Computed values

formula, symmetry, system, method, remark, result, lab value
K2UO4, I4/mmm, "(001) surface, 6.6 Å film", r²SCAN+D3(BJ)-ATM, -, E_surf 0.32 J/m², -
Cu2SnS3, Fdd2, "(010) surface, 17.1 Å film", PBEsol+D3(BJ), doubtful: it includes the strain energy of another functional's geometry, E_surf 0.79 J/m², -
NbNi2Sn, Fm-3m, "neutral Sn-on-Nb antisite, 32-atom cell", r2SCAN, doubtful, density of states N(E) averaged over approximately EF ± 0.4 eV 0.549 states/eV per atom, -
TiCoPtGa(100) slab, I-4m2, 5.8 Å film, PBEsol, -, calculated energy band gap 0.00 eV, -
CsRbBr2F2, I4mm, "(100) surface, 8.3 Å film", HISS, -, electron affinity (EA) 2.27 eV, -
delta-FeAl₃Si₂, Pbcn, "Sb-on-Si substitution (SbSi), 1 in 8", PET-OMat-S (machine-learned potential), -, substitution energy E_sub 0.92 eV, -
AuCu6In, P-6m2, "neutral Cu vacancy (site 1 of 2), 24-atom cell", AM05, -, density of states N(E) averaged over approximately EF ± 0.4 eV 0.288 states/eV per atom, -
In₂Ga₄SeS₅, Cm, -, rev-vdW-DF2, -, calculated energy band gap 0.85 eV, -
Fe₅PtPdNi₃, P4mm, -, PET-OMat-S (machine-learned potential), -, cell volume per atom 12.2 A^3/atom, -
InGa₂Sn(100) slab, P4/nmm, 7.4 Å film, HSE06, -, calculated energy band gap 0.00 eV, -
TiSiNbGe₃, C2, "neutral antisite Si on the Nb sublattice (SiNb), 36-atom cell", PBEsol, -, density of states N(E) averaged over approximately EF ± 0.4 eV 0.378 states/eV per atom, -
Sn₄GeTe₅, I4, -, PBEsol, -, Hill-averaged shear modulus GH 27.38 GPa; isotropic Young's modulus in the Voigt–Reuss–Hill (VRH) scheme 67.92 GPa; C11 122.6 GPa; C12 19.50 GPa; C13 -0.39 GPa, -
TiNb₃CN₃, R3m, -, r²SCAN+SOC, -, calculated energy band gap 0.00 eV, -
FeCoPI, Pmm2, "nanosheet, 2 layers", r²SCAN+rVV10, -, density of states N(E) averaged over approximately EF ± 0.2 eV 0.542 states/eV per atom, -
Ni₃Cu, I4/mmm, -, r2SCAN, -, a-axis lattice constant 3.497 angstrom; cell parameter along the c axis 13.99 angstrom, -
Pd9Ag2Sn, P4/mmm, "Cd substituting for Sn, 1 in 4", BEEF-vdW, -, density of states N(E) averaged over approximately EF ± 0.4 eV 0.931 states/eV per atom, -
HfNb₂Mo₈(110) slab, C2/m, 9.3 Å film, HSEsol, -, calculated energy band gap 0.00 eV, -
tin telluride, Pnma, "Se-on-Te substitution (SeTe), 12.5% Se", HSE06, -, calculated largest spacing between adjacent energy levels near the Fermi level 0.663 eV; calculated E_gap (HOMO-LUMO) 0.663 eV, "undoped SnTe (NaCl type, Fm-3m): band gap = 0.18 eV (at L)"
La₆SnO₁₂, R-3, -, AM05, -, density of states N(E) averaged over approximately EF ± 0.4 eV 1.022 states/eV per atom, -
Ba₂Sr₇, P-31m, "neutral Ba vacancy (VBa), 27-atom cell, Sr-rich", r2SCAN, "doubtful: the cells may be in different spin or electronic states, so their differences needn't come from the stated change", formation energy E_f 0.39 eV, -
Y₂VIr₃, R-3m, "neutral vanadium vacancy (Vac_V), 24-atom cell", PBEsol, -, density of states N(E) averaged over approximately EF ± 0.4 eV 0.591 states/eV per atom, -
Ni₂Ga₂Al(11-20) slab, P-3m1, 8.0 Å film, r2SCAN, -, E_surf 1.60 J/m², -
V₃Cr₃Ge₂(10-10) slab, R32, 7.5 Å film, HSEsol, -, vacuum work function 4.33 eV, -
Ca4PBr5, C2/m, "(010) surface, 8.3 Å film", PBEsol, -, electron affinity (EA) 2.45 eV, -
ZrTi₃Co₂Ni₂Ge₄, Pm, -, r2SCAN, -, E_form -0.64 eV atom⁻¹, -
ScCu₄Ga₃O₈, P2/m, "neutral O vacancy (VO) (site 2 of 4), 32-atom cell", r²SCAN+rVV10, -, calculated largest spacing between adjacent energy levels near the Fermi level 1.561 eV; calculated E_gap (HOMO-LUMO) 1.561 eV, -
Sr₃Zn₈Ga₃, P-1, "neutral Zn vacancy (VZn) (9-fold site), 28-atom cell", vdW-DF-cx, -, density of states N(E) averaged over approximately EF ± 0.4 eV 0.413 states/eV per atom, -
Ti2WNi, Fm-3m, "Zr substituting for Ti, 1 in 16", SOGGA, doubtful: it includes the strain energy of another functional's geometry, substitution energy E_sub 0.53 eV, -
Ru₂Ni₃Cu₂(11-20) slab, R3m, 6.4 Å film, PBEsol, -, magnetization M 0.19 μB per atom, -
Si2Sb2Te3S3, P1, -, rev-vdW-DF2, -, theoretical density 4.597 g/cm³; mean nearest-neighbour distance 2.404 angstrom; a-axis lattice constant 6.799 angstrom; cell length b 6.801 angstrom; cell parameter along the c axis 7.938 angstrom; mean nearest-neighbor distance dNN(Te) 2.539 angstrom, -
Ca₂NiWO₆(010) slab, P2₁/c, 11.0 Å film, vdW-DF-cx, -, ionization potential (IP) 4.79 eV, -
RhPt₄Pd₇, P-3m1, "Zn-on-Pd substitution (ZnPd) (site 4 of 4), 3.57% Zn", PBEsol, -, density of states N(E) averaged over approximately EF ± 0.4 eV 1.558 states/eV per atom, -